Calculated properties

Calculations on Cs₂S₂Se₃ (#19) with r2SCAN+rVV10 yield a maximum n⁷p²/(ρv) for Brillouin scattering of 3002 10⁻⁹ m² s/kg, a pressure coefficient of the mean refractive index of 114.33 10⁻³ per GPa, a maximum stress-optic coefficient of 140.07 per TPa and a maximum acousto-optic figure of merit M2 for longitudinal waves of 368.14 10⁻¹⁵ s³/kg.